AlBNAs in P3m1; RPBE; electron effective mass m*: 0.26 m_e
Bi2SeTe2, free-standing 2D crystal, two layers, parallel, Te over Se; PBE+D3(BJ); valence band maximum below the vacuum level: 5.05 eV